Calculated properties

crystal, space group, theory, formation energy [eV per atom]
zirconium selenide ZrSe5, "Cmcm, no. 63", HSE06+D3(BJ), -0.78